At the r²SCAN-D4//ωB97X-D3(BJ) level, H atom loss from gaseous WH<sub>5</sub> to form WH<sub>4</sub> (remark: not checked against measurements) shows a bond dissociation energy (BDE) at 0 K of 2.33 eV.